Computed values

| Crystal | Symmetry | Case | Functional | Remark | Result |
|---|---|---|---|---|---|
| Mg2VO3 | C2/m | - | r²SCAN+U | - | mass density 4.27 g cm⁻³; E_compound − E_competing phases 4 meV per atom |
| Ir2OsO6 | Pnnm | - | DFT (r2SCAN) | - | net magnetization 0.00 μB per atom |
| Ra5Pb2Te4 | I4/mmm | - | optB86b-vdW | - | calculated bandgap 0.00 eV |
| Ag3Ni2O6 | C2/m | - | DFT (r2SCAN) | - | mass density 6.98 g cm⁻³; E_compound − E_competing phases 126 meV per atom; cohesive energy 3.67 eV/atom; electronic density of states at the Fermi level N(EF) 0.65 per eV per atom |
| CuScO(AsO4) | Pnma | - | r²SCAN+U | the magnetic order is undecided | maximum local magnetic moment 0.71 μ_B; μ_0M_s 0.00 T; FM stabilisation energy against the most favourable competing order -0.4 meV per magnetic atom |
| Ti4MnC5 | I4/m | - | DFT (r2SCAN) | - | maximum local magnetic moment 2.54 μ_B; μ_0M_s 0.00 T; absolute spin polarisation at the Fermi level 0.00 %; FM stabilisation energy against the most favourable competing order -26 meV per magnetic atom |
| VGaSi2 | Immm | - | DFT (r2SCAN) | - | net magnetization 0.00 μB per atom |
| Ti13Mn5Cu6O4 | R-3m | compare: mixture | PBEsol against the same mixture relaxed again | - | energy above the competing phase assemblage at the GGA-PBEsol level -33 meV per atom |
| Ca3ScAlSb4 | Pnma | - | DFT (r2SCAN) | - | volume 29.0 Å³ per atom |
| Ti2Mn3Si | R-3m | double counting: fixed, bands: pbesol, kelvin: 600 | PBEsol+DMFT at 600 K with a fixed double counting, paramagnetic | - | paramagnetic DMFT band gap 0.0 eV; mass enhancement m*/m from DFT+DMFT 1.80; Sommerfeld parameter γ per f.u. in dynamical mean-field theory (DMFT) 26.5 mJ/(mol K²); DMFT long-time local moment along one axis in the paramagnetic state, maximum over sites 0.78 μ_B; maximum instantaneous local moment along a single axis (DMFT) 2.18 μ_B |
| Mn2Fe6H | Fm-3m | - | DFT (r2SCAN) | - | incompressibility 159 GPa |
| SrTeF6 | Fdd2 | - | DFT (r2SCAN) | - | ΔEf -2.99 eV/atom |
| SnWO3 | P1 | - | r²SCAN+rVV10 | - | mass density 7.91 g cm⁻³; E_compound − E_competing phases 41 meV per atom; cohesive energy 5.95 eV/atom |
| Mn3AgAsTe2 | P4/nmm | - | r²SCAN+rVV10 | - | ΔEf -0.41 eV/atom |
| Co9Al | P4/m | compare: mixture | RPBE | - | volume V from the Hammer–Hansen–Nørskov functional (RPBE) 11.56 Å³ per atom; ΔEf (RPBE) -0.028 eV/atom; largest atomic magnetic moment calculated with the RPBE functional 1.88 μ_B |
| B3AsO6 | R3 | - | DFT (r2SCAN) | - | rigidity modulus 27 GPa; Young modulus 61 GPa |